Computed values

compound, symmetry, theory, E_f [eV atom⁻¹]
rhombohedral KS₂Y, R3̄m, DFT-PBEsol, -1.95
trigonal Ga₃Ni₂, P3̄m1, DFT-PBEsol, -0.46